formula, system, theory, remark, result
"freestanding (101)-oriented Hf0.5Zr0.5O2 thin film 8 cation layers thick, cut from the ferroelectric orthorhombic Pca2_1 phase", "c as the polar axis, Hf layers alternating with Zr layers, each surface carrying 4 adsorbed H2O per 37 Å²", r²SCAN+rVV10, not checked against measurements; includes the effect of the field from its faces' net charge; it may have no barrier to the lower form; only metastable, "excess energy per surface area (mean of both faces, relative to the crystal and free H2O at 0 K) -0.322 J/m²; energy relative to the bulk monoclinic (P21/c) phase and free H2O at 0 K -53.8 meV per cation; energy above the lowest structure found for this film 31 meV per cation"
a free-standing (101) film of 8 cation layers cut from polar orthorhombic (Pca21) HfO2, "polar axis c, with 3 × (O added as a peroxide) on each face per 36 Å² cell", r²SCAN on r²SCAN+rVV10 geometries, not checked against measurements; includes the effect of the field from its faces' net charge; it may have no barrier to the lower form; only metastable, "excess energy per surface area (mean of both faces, relative to the crystal and free O2 at 0 K) 2.530 J/m²; energy relative to the bulk monoclinic (P21/c) phase and free O2 at 0 K 780.0 meV per cation; energy change from the bare film (per O added as a peroxide, taking up O2, negative if favorable) 0.327 eV"
a free-standing (100) film of 8 cation layers cut from tetragonal (P42/nmc) ZrO2, "indexed on a 3.6 × 3.6 × 5.2 Å cell, in-plane lattice relaxed, with areas as cut, bare", r²SCAN+rVV10, "not checked against measurements; the film left that phase as it relaxed, and what it became depends on the search", "excess energy per surface area (mean of both faces, relative to the crystal) 1.193 J/m²; energy relative to the bulk monoclinic (P21/c) phase 409.2 meV per cation; magnitude of the difference between its faces' vacuum levels 0.00 eV"